Calculated properties

orthorhombic LaGaO3 in Pnma, C substituting for O (site 1 of 2), 1 in 24 / MGGAC / total spin moment per cell 2.01 Bohr magnetons / highest spin magnetic moment among all atomic sites 0.796 Bohr magnetons
Ta3Al2 in P4/mbm / EAM (force field) / c$_{44}$ 61.11 GPa / ν (Hill average) 0.393 / polycrystalline longitudinal sound velocity 4.377 km s⁻¹ / transverse acoustic velocity v$_T$ in polycrystalline form 1.840 km s⁻¹ / θ$_D$ from elastic constants 238.6 K
RhGe4 in P3121 / HISS / calculated E$_g$ 0.00 eV [lab value: band gap 0 eV (hexagonal, a metal, no gap)]
ordered SnS$_{1.2}$Se$_{0.8}$ in P3m1, neutral $\mathrm{V_{Sn}}$ defect (site 2 of 5), 45-atom simulation cell, with respect to the elemental phases / PET-MAD-S 1.6+D3(BJ) (machine-learned potential) / E$_{form}$ 2.91 eV
PbBi$_2$SnO$_6$ in R$\bar{3}$, neutral $\mathrm{Sn_{Pb}}$ defect, 40-atom simulation cell, with respect to the elemental phases / PBEsol / E$_{form}$ 0.21 eV
La$_3$Zn$_2$ in I4/mmm / PBEsol / average volume per atom 26.8 A^3/atom
NbTi$_2$SiC$_4$ in P3m1, (11$\bar{2}$0) facet, 4.9 Å thick film / r2SCAN / specific surface energy 2.01 J m⁻²
HfGeTe in P4/nmm, (100) facet, 5.8 Å thick film / SevenNet-l3i5 (machine-learned potential) / specific surface energy 1.07 J m⁻²
SnGe2Si2 in Imm2, neutral Sn vacancy (site 2 of 2), 30-atom cell, from the pure elements / PBEsol / E$_{form}$ 2.40 eV
Sc4C2F in R-3m, (11-20) surface, 6.6 Å film / r2SCAN / workfunction 3.06 eV
MoPt$_3$Cu$_2$ in P4/mmm, (101) facet, 10.7 Å thick film / HSE06 (remark: doubtful: it includes the strain energy of another functional's geometry) / specific surface energy 2.12 J m⁻²
La2Ir3RhSi4 in P-4m2 / HSE06 / DOS within ~0.4 eV of E$_F$ 0.276 states/eV per atom